r2SCAN meta-GGA run on Al3 Au2 Hf1 Ir1 Ti2 in Amm2, #38, iridium-193 Mössbauer spectra finished: Ir isomer shift relative to Ir metal = 1.58 mm/s
r2SCAN meta-GGA run on Nb1 Ta1 Ti1 W1 in Cmm2, #35 finished: cell volume per atom = 17.1 Å³/atom
r²SCAN+rVV10 run on Sb1 Se2 in C2/m, #12 finished: average electron effective mass = 0.31 m_e
r2SCAN meta-GGA run on As7 Cu9 La2 Mn3 in P-6, #174 finished: Fermi-level density of states = 0.068 per eV per atom